Calculated properties

We ran r2SCAN+rVV10 on K2TeCl6 [P21/c] and found that its shear modulus is 6 GPa and its Young's modulus is 15 GPa.